Computed values

When V3In [Pm-3n] is calculated with MACE-MPA-0 (machine-learned potential), the E_form is 0.13 eV per atom.